Calculations on the 2-cation-layer unsupported (010) slab of polar Pmn2_1 HfO2 (indexed with a = 3.4 Å, b = 5.1 Å, c = 3.8 Å, no adsorbates) with LDA on r²SCAN+rVV10 geometries (remark: not checked against measurements) yield a surface energy (mean of both faces) of 1.13 J/m², an energy relative to the bulk monoclinic (P21/c) phase of 1010.3 meV per cation, an energy of the crystal that it was cut from relative to the bulk monoclinic (P21/c) phase of 101.0 meV per cation and a magnitude of the difference between its faces' vacuum levels of 0.00 eV. Calculations on a free-standing (010) slab of polar orthorhombic (Pca21) Hf0.5Zr0.5O2 with 8 cation layers (polar c axis, layer-by-layer Hf/Zr ordering, 2 adsorbed H2O per face per 27 Å² surface unit cell) with r²SCAN+rVV10 (remark: this method missed its lab check) yield a surface energy (mean of both faces, relative to the crystal and free H2O at 0 K) of -0.10 J/m² and an energy change from the bare film (per H2O taken up, negative if favorable) of -1.905 eV. With LDA on r²SCAN+rVV10 geometries, we obtain for a freestanding ZrO2 membrane with (001) faces and 6 cation layers, derived from the monoclinic P21/c polymorph (under +1.5% biaxial strain, clean surfaces) (remark: not checked against measurements) a surface energy (mean of both faces, relative to the equally strained crystal) of 1.85 J/m², an energy relative to the bulk monoclinic (P21/c) phase without strain of 573.7 meV per cation, an energy of the equally strained crystal that it was cut from relative to the bulk monoclinic (P21/c) phase without strain of 42.1 meV per cation and a magnitude of the difference between its faces' vacuum levels of 0.00 eV.